First-principles data

When strontium titanium tin oxide (Sr₂TiSnO₆) in I4/m (-0.8% uniaxial strain along [001]) is calculated with GGA-PBEsol, the a is 5.598 Å, the length of lattice vector c is 7.965 Å, the density ρ is 5.824 g/cm^3, the average nearest-neighbor distance is 2.087 Å, the d_min(Sn–first shell) is 2.042 Å and the maximum distance from Sn to its first-shell neighbors is 2.055 Å.
When Ga2AlP3 in P3m1 is calculated with GFN1-xTB (tight binding), the cell volume per atom is 22.1 Å³ per atom.